Simulation summary

BaSrCe₂O₆ (barium strontium cerium oxide) (Pmc2₁), wavelength: 248, thickness: 2000, diameter: 50, bias: 3, gap: HSE06, bands: semilocal; a photodiode's simulation (drift-diffusion, with HSE06's gap and AMSET on r2SCAN's bands); photodetector bandwidth 0.37 GHz; photodiode quantum efficiency (QE) at 248 nm 100 %; bandwidth-efficiency product 0.37 GHz; photodiode saturation current density 64.2 A/cm²
NaReO4 (I41/a); a photodiode's simulation (drift-diffusion, with HSE06's gap and AMSET on r2SCAN's bands); photodetector bandwidth 0.40 GHz; bandwidth-efficiency product 0.40 GHz; photodiode saturation current density 36.6 A/cm²; photodiode quantum efficiency (QE) at 193 nm 100 %
ScGaN₂ (scandium gallium nitride) (Pmc2₁), wavelength: 266, thickness: 1000, diameter: 30, bias: 2, gap: HSE06, bands: semilocal; a photodiode's simulation (drift-diffusion, with HSE06's gap and AMSET on r2SCAN's bands); photodetector bandwidth 23.50 GHz; photodiode quantum efficiency (QE) at 266 nm 100 %; bandwidth-efficiency product 23.49 GHz; photodiode saturation current density 3871.3 A/cm²
KNa₂AuO₂ (potassium sodium gold oxide) (Pnnm); a photodiode's simulation (drift-diffusion, with HSE06's gap and AMSET on r2SCAN's bands); photodetector bandwidth 0.18 GHz; bandwidth-efficiency product 0.18 GHz; photodiode saturation current density 9.1 A/cm²; photodiode quantum efficiency (QE) at 248 nm 100 %